First-principles data

[LDA] Cs2SiClBr5 (space group I4mm): E_f = -1.60 eV per atom
[PBEsol] CaHgO2 (space group P6_3/mmc): E_f = -1.82 eV per atom
[HSE06] LaPtGe2Si (space group I4mm): E_f = -0.88 eV per atom
[SCAN] K2NbRuO6 (space group Fm-3m) (remark: doubtful: it includes the strain energy of another functional's geometry): E_f = -2.04 eV per atom
[optB88-vdW] V4S5Te3 (space group P3m1) (remark: doubtful: it includes the strain energy of another functional's geometry): E_f = -0.73 eV per atom
[r2SCAN] MgAgAlTe3 (space group Cm): E_f = -0.62 eV per atom
[HSE06] Cs5H4F (space group R-3m) (remark: doubtful: it includes the strain energy of another functional's geometry): E_f = -0.68 eV per atom
[PBEsol] La4O (space group Pm-3m): E_f = -1.19 eV per atom